{"compound": "Mn2HgCuO6", "space_group": "#12", "method": "r2SCAN meta-GGA", "total magnetic moment per atom [μ_B/atom]": 0.5}
{"compound": "FeNiLiF5", "space_group": "#15", "method": "r2SCAN+U", "total magnetic moment per atom [μ_B/atom]": 0.0}
{"compound": "MgCdW3N6", "space_group": "R3", "method": "GGA-PBE", "total magnetic moment per atom [μ_B/atom]": 0.0}
{"compound": "Li3AlS3", "space_group": "C2", "method": "r2SCAN+rVV10", "total magnetic moment per atom [μ_B/atom]": 0.0}
{"compound": "CuCaSb", "space_group": "#194", "method": "r2SCAN meta-GGA", "total magnetic moment per atom [μ_B/atom]": 0.0}
{"compound": "U2Sc2Li7N8", "space_group": "#139", "method": "r2SCAN meta-GGA", "total magnetic moment per atom [μ_B/atom]": 0.0}
{"compound": "quartz-type BPO4", "method": "GGA-PBE", "total magnetic moment per atom [μ_B/atom]": 0.0}
{"compound": "Mn3TlO6", "space_group": "#12", "method": "r2SCAN+U", "total magnetic moment per atom [μ_B/atom]": 0.0}
{"compound": "ilmenite-type LiTaO3", "space_group": "R-3", "method": "GGA-PBE", "total magnetic moment per atom [μ_B/atom]": 0.0}
{"compound": "As3S6I", "space_group": "P-1", "method": "r2SCAN+rVV10", "total magnetic moment per atom [μ_B/atom]": 0.0}
{"compound": "Bh CoPt", "space_group": "P-6m2", "method": "r2SCAN meta-GGA", "total magnetic moment per atom [μ_B/atom]": 1.2, "measured": "CoPt (L1_0, P4/mmm): saturation moment per atom = 0.95 μB (sample only partially ordered, neutron diffraction)"}
{"compound": "Be2Ni3NaSb2", "space_group": "#166", "method": "r2SCAN+rVV10", "total magnetic moment per atom [μ_B/atom]": 0.0}
{"compound": "TcNbSrKO6", "space_group": "#129", "method": "r2SCAN meta-GGA", "total magnetic moment per atom [μ_B/atom]": 0.0}
{"compound": "CrLi2Cl4", "space_group": "#65", "method": "GGA-PBE", "total magnetic moment per atom [μ_B/atom]": 0.0}
{"compound": "PtNiCuS3", "space_group": "#115", "method": "r2SCAN meta-GGA", "total magnetic moment per atom [μ_B/atom]": 0.0}
{"compound": "Lu4Hf3O12", "space_group": "P-1", "method": "HSE06 hybrid DFT", "total magnetic moment per atom [μ_B/atom]": 0.0}
{"compound": "Ta2TiB6", "space_group": "#191", "method": "r2SCAN meta-GGA", "total magnetic moment per atom [μ_B/atom]": 0.0}
{"compound": "cubic perovskite VBaO3", "method": "r2SCAN+U", "total magnetic moment per atom [μ_B/atom]": 0.2}
{"compound": "SnIr2Li", "space_group": "#225", "method": "r2SCAN meta-GGA", "total magnetic moment per atom [μ_B/atom]": 0.0}
{"compound": "TiBaS3", "space_group": "#36", "method": "r2SCAN meta-GGA", "total magnetic moment per atom [μ_B/atom]": 0.0}
{"compound": "LiAg2NbSe4", "space_group": "P-42m", "method": "r2SCAN meta-GGA", "total magnetic moment per atom [μ_B/atom]": 0.0}
{"compound": "Ag3KS2", "space_group": "#164", "method": "r2SCAN meta-GGA", "total magnetic moment per atom [μ_B/atom]": 0.0}
{"compound": "AlRb2S2I", "space_group": "#12", "method": "HSEsol", "total magnetic moment per atom [μ_B/atom]": 0.0}
{"compound": "AuGd3N", "space_group": "#221", "method": "r2SCAN meta-GGA", "total magnetic moment per atom [μ_B/atom]": 4.6}